Simulation summary

crystal, symmetry, case, method, remark, E_form [eV]
HfFe2Ge, Fm-3m, "V_Hf⁰ defect, pure-element reservoirs, 32-atom supercell", LDA, doubtful: it includes the strain energy of another functional's geometry, 6.26
VW4CN4, P3m1, "neutral W vacancy (site 4 of 4), 40-atom cell, from the pure elements", BLYP, doubtful: it includes the strain energy of another functional's geometry, -2.25
C3Se2Cl4, P2_1/m, "V_Cl⁰ defect (site 3 of 3), pure-element reservoirs, 36-atom supercell", SevenNet-0+D3(BJ) (machine-learned potential), -, 2.64
ordered TaW2.5Mo0.5, Pbam, "V_W⁰ defect (site 1 of 3), pure-element reservoirs, 32-atom supercell", TM, doubtful: it includes the strain energy of another functional's geometry, 4.31
ordered Cd0.6Zn0.4S0.2Se0.8, Cm, "Zn_i⁰ defect, pure-element reservoirs, 30-atom supercell", r2SCAN, -, 2.26
Y5Ga2Sn, Fmmm, "V_Sn⁰ defect, pure-element reservoirs, 32-atom supercell", PBEsol, doubtful: it relaxed to a cell whose proportions differ from the given one's by over 8%, 3.86
TaRu2RhAl2, P4mm, "V_Ru⁰ defect (site 4 of 4), pure-element reservoirs, 48-atom supercell", r²SCAN+SOC, doubtful: it includes the strain energy of another functional's geometry, 1.57
HfAuZn4, P6/mmm, "Zn_Hf⁰ defect, pure-element reservoirs, 36-atom supercell", r2SCAN, -, 1.64
HfPt9Sn2, P4/mmm, "neutral Hf-on-Pt antisite (site 2 of 4), 24-atom cell, from the pure elements", mBEEF, doubtful: it includes the strain energy of another functional's geometry, -1.33
K2SnSe3, P-1, "V_K⁰ defect (6-fold site), pure-element reservoirs, 36-atom supercell", HSE06, -, 3.65
Ta3Ge2, P4/mbm, "V_Ta⁰ defect (6-fold site), Ge-rich limit, 30-atom supercell", PBEsol, -, 0.24
Hf3SSeTe4, P3m1, "V_Hf⁰ defect (next to 3 S), pure-element reservoirs, 36-atom supercell", r²SCAN+D3(BJ), "doubtful: the cell, or its vacuum, may be too small for this result", 5.12
ordered LuTa0.5Nb0.5O4, P2, "V_O⁰ defect (site 4 of 4), pure-element reservoirs, 24-atom supercell", HSE06, -, 6.37
YScIrNi, F-43m, "neutral Ir-on-Ni antisite, 32-atom cell, from the pure elements", PET-OMat-S (machine-learned potential), -, -0.71
Zr2RuPd, P4/mmm, "Zr_Pd⁰ defect, pure-element reservoirs, 32-atom supercell", HSE06, doubtful: it includes the strain energy of another functional's geometry, 2.39
Cd3Ga2GeO8, Cm, "neutral Cd vacancy (site 2 of 3), 28-atom cell, from the pure elements", PBEsol, -, 4.01
VSi2, I4/mmm, "Vac_Si⁰ defect, V-rich limit, 27-atom supercell", LDA, doubtful: it includes the strain energy of another functional's geometry, 2.70
Zr4InSiC2, P-6m2, "V_Zr⁰ defect (site 2 of 2), pure-element reservoirs, 32-atom supercell", PBEsol, -, 5.30
NaBaGaF6, P312, "Ga_i⁰ defect, pure-element reservoirs, 27-atom supercell", r2SCAN, -, 2.52
IrCoCu2Al6, P3m1, "Cu_Co⁰ defect, pure-element reservoirs, 40-atom supercell", HSE06, doubtful: it includes the strain energy of another functional's geometry, 0.06
BaTlO6I, P312, "neutral Tl interstitial, 27-atom cell, from the pure elements", r2SCAN, -, 1.36
NbTi2Si2C5, P3m1, "C_Si⁰ defect (site 1 of 2), pure-element reservoirs, 30-atom supercell", HSE06, doubtful: it includes the strain energy of another functional's geometry, 4.62
Sc6Te2Se, C2/m, "V_Sc⁰ defect (next to 2 Se), pure-element reservoirs, 27-atom supercell", r2SCAN, -, 0.68
RhAg7, Fm-3m, "V_Ag⁰ defect (next to 12 Ag), Ag-rich limit, 32-atom supercell", LDA, doubtful: it includes the strain energy of another functional's geometry, 1.45